{"formula": "orthorhombic Na₂PtO₂", "sg": "Immm", "xc": "DFT (r2SCAN)", "Pt 5d orbital occupancy per atom": 8.4, "band center ε_5d − E_VBM of occupied Pt states [eV]": -2.65, "O 2p orbital occupancy per atom": 5.1, "band center ε_2p − E_VBM of occupied O states [eV]": -3.96}
{"formula": "monoclinic La₂AgPtO₆", "sg": "C2/m", "xc": "hybrid DFT (HSE06)", "maximum magnitude of the atomic-sphere moment μ(Ag) [μ_B]": 0.44, "maximum magnitude of the atomic-sphere moment μ(O) [μ_B]": 0.12}
{"formula": "Sm2Co(SO4)2(TeO3)2", "sg": "P-1", "xc": "r2SCAN+U", "hole effective mass along [100] [m_e]": 6.4, "mh* at 15° from [01−1] [m_e]": 20}
{"formula": "ScZrAl4", "sg": "F-43m", "xc": "DFT (r2SCAN)", "shortest Al–Al distance [Å]": 2.66, "NN Sc–Al separation [Å]": 3.12, "NN Zr–Al separation [Å]": 3.12}